DFT results

Crystal	Space group	Theory	Result
LaPtSnH2	P63/mmc, No. 194	r2SCAN meta-GGA	Bader volume averaged over La sites 21.6 Å3; Bader volume averaged over Pt sites 23.8 Å3; Bader volume averaged over Sn sites 23.1 Å3; Bader volume averaged over H sites 5.9 Å3
Sr2BiScO6	Fm-3m, No. 225	r2SCAN meta-GGA	Bader volume averaged over Sr sites 17.4 Å3; Bader volume averaged over Bi sites 11.4 Å3; Bader volume averaged over Sc sites 7.9 Å3; Bader volume averaged over O sites 14.3 Å3
Zr2TiIr3	Immm, No. 71	r2SCAN meta-GGA	Bader volume averaged over Zr sites 12.9 Å3; Bader volume averaged over Ti sites 8.7 Å3; Bader volume averaged over Ir sites 22.8 Å3
ZrIrAl	Amm2	r2SCAN meta-GGA	Bader volume averaged over Zr sites 14.5 Å3; Bader volume averaged over Ir sites 24.9 Å3; Bader volume averaged over Al sites 11.2 Å3
K2AuAlCl6	C2	r²SCAN+rVV10	Bader volume averaged over K sites 21.4 Å3; Bader volume averaged over Au sites 35.8 Å3; Bader volume averaged over Al sites 4.5 Å3; Bader volume averaged over Cl sites 34.7 Å3
Y2Pt4In3Si	P-4m2, No. 115	r2SCAN meta-GGA	Bader volume averaged over Y sites 16.6 Å3; Bader volume averaged over Pt sites 25.2 Å3; Bader volume averaged over In sites 18.4 Å3; Bader volume averaged over Si sites 16.0 Å3
La8Co2C	C2/m	r2SCAN meta-GGA	Bader volume averaged over La sites 32.7 Å3; Bader volume averaged over Co sites 25.6 Å3; Bader volume averaged over C sites 18.3 Å3
Y6Pd5Zn	Cmmm, No. 65	r2SCAN meta-GGA	Bader volume averaged over Y sites 15.8 Å3; Bader volume averaged over Pd sites 28.0 Å3; Bader volume averaged over Zn sites 24.1 Å3
K2CoAgH6	P-3m1, No. 164	r2SCAN meta-GGA	Bader volume averaged over K sites 22.3 Å3; Bader volume averaged over Co sites 10.7 Å3; Bader volume averaged over Ag sites 24.9 Å3; Bader volume averaged over H sites 9.7 Å3
Na9Sn4	P63/mmc	r2SCAN meta-GGA	Bader volume averaged over Na sites 11.8 Å3; Bader volume averaged over Sn sites 64.3 Å3
Na2Th(PO4)2	C2/c, No. 15	r2SCAN meta-GGA	Bader volume averaged over Na sites 9.1 Å3; Bader volume averaged over Th sites 16.8 Å3; Bader volume averaged over P sites 2.7 Å3; Bader volume averaged over O sites 15.2 Å3
Hf2Cr3Si	R-3m, No. 166	r2SCAN meta-GGA	Bader volume averaged over Hf sites 14.5 Å3; Bader volume averaged over Cr sites 14.1 Å3; Bader volume averaged over Si sites 17.9 Å3
Sc3Zr2Zn	P4/mmm, No. 123	r2SCAN meta-GGA	Bader volume averaged over Sc sites 14.1 Å3; Bader volume averaged over Zr sites 32.0 Å3; Bader volume averaged over Zn sites 25.7 Å3
PdTe5	P2/m, No. 10	r²SCAN+rVV10	Bader volume averaged over Pd sites 18.6 Å3; Bader volume averaged over Te sites 30.7 Å3
TlYBi2O6	R3, No. 146	r2SCAN meta-GGA	Bader volume averaged over Tl sites 16.7 Å3; Bader volume averaged over Y sites 12.9 Å3; Bader volume averaged over Bi sites 19.9 Å3; Bader volume averaged over O sites 14.6 Å3
TiFeRhIn	F-43m, No. 216	r2SCAN meta-GGA	Bader volume averaged over Ti sites 10.2 Å3; Bader volume averaged over Fe sites 14.3 Å3; Bader volume averaged over Rh sites 19.8 Å3; Bader volume averaged over In sites 16.3 Å3
Hf2AlSi3	Amm2, No. 38	r2SCAN meta-GGA	Bader volume averaged over Hf sites 14.1 Å3; Bader volume averaged over Al sites 11.2 Å3; Bader volume averaged over Si sites 19.9 Å3
Cs3U3SnS8	R-3m, No. 166	r²SCAN+rVV10	Bader volume averaged over Cs sites 37.6 Å3; Bader volume averaged over U sites 20.6 Å3; Bader volume averaged over Sn sites 22.6 Å3; Bader volume averaged over S sites 32.2 Å3
Sr2ScAu3Sn4	P-4m2, No. 115	r2SCAN meta-GGA	Bader volume averaged over Sr sites 20.3 Å3; Bader volume averaged over Sc sites 13.0 Å3; Bader volume averaged over Au sites 29.8 Å3; Bader volume averaged over Sn sites 28.2 Å3
CrGeS3	R-3	r²SCAN+rVV10	Bader volume averaged over Cr sites 10.0 Å3; Bader volume averaged over Ge sites 13.9 Å3; Bader volume averaged over S sites 24.3 Å3
Ba2PdNbO6	Fm-3m, No. 225	r2SCAN meta-GGA	Bader volume averaged over Ba sites 21.4 Å3; Bader volume averaged over Pd sites 12.0 Å3; Bader volume averaged over Nb sites 8.8 Å3; Bader volume averaged over O sites 12.3 Å3
YPd5Al2	I4/mmm	r2SCAN meta-GGA	Bader volume averaged over Y sites 13.6 Å3; Bader volume averaged over Pd sites 20.1 Å3; Bader volume averaged over Al sites 5.8 Å3
SrCa4Au5	P4/mmm, No. 123	r2SCAN meta-GGA	Bader volume averaged over Sr sites 19.1 Å3; Bader volume averaged over Ca sites 13.8 Å3; Bader volume averaged over Au sites 33.6 Å3
C6H4BF3O2	P-1, No. 2	r²SCAN+rVV10	Bader volume averaged over C sites 9.6 Å3; Bader volume averaged over H sites 3.9 Å3; Bader volume averaged over B sites 2.1 Å3; Bader volume averaged over O sites 18.6 Å3; Bader volume averaged over F sites 14.9 Å3